First-principles data

Crystal	Symmetry	Case	Functional	Elastic Debye temperature [K]	experimental value
C4MoNb2Ta	P-1	P-1 configuration	DFT (PBEsol)	691.2	-
AgTi	P4/mmm	-	rev-vdW-DF2	287.2	-
In2O4Yb	C2/m	-	PET-OMat-S (machine-learned potential)	312.7	-
In6AsSb5	Pmm2	-	DFT (PBEsol)	197.8	-
Ge2Ru4Si2TaZr2	Immm	-	DFT (PBEsol)	410.0	-
NbO2	I4_1/amd	-	PET-OMat-S (machine-learned potential)	493.2	NbO2 (low-temperature phase (distorted rutile), I41/a): Debye temperature 596 K (from elastic constants)
Zr2FeSi2	C2/m	-	DFT (r2SCAN)	551.1	-
MgTaOs2	P4/mmm	-	hybrid DFT (HSE06)	353.7	-
Cd2HgMg3Se6	P3m1	-	DFT (PBEsol)	189.9	-
AgO2Pt	P2/m	-	DFT (r2SCAN)	264.8	-
IrRbS2	P6_3/mmc	-	DFT (r2SCAN)	302.7	-
Ag3Ga2Te6Tl	I-4	-	DFT (r2SCAN)	166.9	-
MnO4Zn3	Pmmm	-	DFT (PBEsol)	467.7	-
Cu2Nb	P6/mmm	-	BLYP	395.9	-
AgCdS4Sb	I-4	-	DFT (r2SCAN)	172.2	-
As5B2Ga2In	Imm2	-	MACE-MPA-0 (machine-learned potential)	286.9	-